PBEsol gives Sc substituting for Al at the asymmetric 35.4° grain boundary (1 -4 1)/(-11 -4 5) (Σ27) in L12 Al3Sc (most stable configuration found, antisite areal density 1.88 nm⁻²) (remark: not checked against measurements) a mean segregation energy E<sub>seg</sub> per antisite atom referenced to a substitutional site in bulk Al<sub>3</sub>Sc (negative = favorable) of -1.26 eV.